Formula; Symmetry; Functional; Result
Al3Cr4Mo2C3; C2/c; r²SCAN; "mean net atomic charge of Mo from Bader analysis 0.46 e; mean net atomic charge of Cr from Bader analysis 0.55 e; mean net atomic charge of Al from Bader analysis 0.46 e; mean net atomic charge of C from Bader analysis -1.50 e"
TaHf2N4; Fd-3m; r²SCAN; "minimum Ta–N interatomic distance 1.98 Å; minimum Hf–N interatomic distance 2.21 Å"